DFT results

We ran r2SCAN+rVV10 fit to orders, mean field on CsFeO2 [Ima2] (transition: Néel) and found that its T_N^MF (total-energy mapping) is 1979 K.

We ran GGA-PBE on ZrV2B2 [Cmmm] and found that its bulk elastic modulus is 183 GPa.

We ran PBE0 on LiMgBO3 [No. 15] and found that its formation energy is -2.61 eV atom⁻¹.

When B2AsP [P-4m2] is calculated with r²SCAN, the calculated energy band gap is 1.08 eV.